Calculated properties

[r2SCAN+rVV10] AlN(0001), with NH2 on three in four of the top Al atoms and NH3 on the rest, reaction Mo(CO)6 → Mo(CO)5* + CO, 1.00 nm² cell (remark: the polar slab has an unscreened field): interatomic distance across the newly formed Mo–N bond in the relaxed product = 2.52 Å
[r2SCAN+rVV10] amorphous Si3N4 with surface densities of 4.3 NH2 and 4.3 NH per nm², reaction Mo(CO)6 → Mo(CO)5* + CO, 1.16 nm² cell (remark: its edge-sharing tetrahedra may be unusually reactive; one patch of a glass that a learned potential made; the slab has a lower form): interatomic distance across the newly formed Mo–N bond in the relaxed product = 2.37 Å